Task: estimate the r2SCAN meta-GGA result for Li2Cu2PuSe4 (space group C2/m).
Answer: band centre from the Fermi level (filled shells, Se 4p) -3.05 eV

Task: estimate the r2SCAN meta-GGA result for Ga1 Si7 Ti4 (space group I-4m2).
Answer: mean interband ε2 from 800 to 2500 nm 32

Task: estimate the r2SCAN meta-GGA result for Ce1 H4 Pu1 (space group P4/mmm).
Answer: magnetic moment 0.00 μB/atom

Q: What does r²SCAN+rVV10 shifted to the HSE06 gap give for Al1 Sb3 Sr3 (space group Cmce)?
A: The refractive index at 589 nm (along a) is 3.83, the refractive index at 589 nm (along b) is 3.77 and the refractive index at 589 nm (along c) is 3.64.